Simulation summary

Crystal  Symmetry  Functional  Result
Br1 O1 Se1 U1  R3m, no. 160  r2SCAN+rVV10  V/N 22.3 A^3/atom
Sr-Pt-Sn compound SrPt4Sn  F-43m, no. 216  r2SCAN  average atomic basin volume of strontium from Bader analysis 15.6 Å3; average atomic basin volume of platinum from Bader analysis 19.6 Å3; average atomic basin volume of tin from Bader analysis 20.1 Å3
Mg-Cu-Ag compound Mg3Cu8Ag  P3m1, no. 156  r2SCAN  copper 3d density of states at the Fermi energy per eV per copper atom 0.093; silver 4d density of states at the Fermi energy per eV per silver atom 0.037
Ti-W-Cu compound Ti2WCu  P4/mmm, no. 123  r2SCAN  ΔH_f -0.05 eV atom⁻¹
Sr3Pd4Zn4  Immm  r2SCAN  elastic modulus c44 21.7 GPa; elastic modulus c55 25.9 GPa; elastic modulus c66 20.6 GPa
Mn1 O8 Sb2 Ti1  Cmmm, no. 65  r2SCAN+U  ΔH_f -2.15 eV atom⁻¹
calcium plutonium nitride (Ca5Pu3N8)  R-3m, no. 166  r2SCAN  saturation magnetization 0.49 T; spin polarization P at the Fermi energy 100 %
hafnium zirconium germanide (HfZr2Ge2)  P4/mbm, no. 127  r2SCAN  unscreened plasma energy of the conduction electrons 3.24 eV; lowest of the three principal unscreened plasma energies 3.04 eV; energy of the lowest-lying plasmon 18.05 eV; solar absorptivity of the opaque material 49 %; T_vis of a 10 nm film 26 %; width of the hyperbolic region 0.00 eV
TiNi15Zn4  P4/mmm  r2SCAN  average atomic basin volume of titanium from Bader analysis 8.7 Å3; average atomic basin volume of nickel from Bader analysis 11.4 Å3; average atomic basin volume of zinc from Bader analysis 10.4 Å3
RbMnBrCl2  R-3m  r2SCAN+U+rVV10  electron eff. mass (ab plane) 2.7 m_0; m_e* along c 33 m_0
Cu1 Mn1 O7 P2  C2, no. 5  r2SCAN+U  magnetic moment per atom 0.00 μ_B/atom
Ni-Ir-Sn compound NiIrSn2  Pnnm, no. 58  r2SCAN  CIELAB lightness L* 77; CIELAB a* 0.00; CIELAB b* 9; C* 9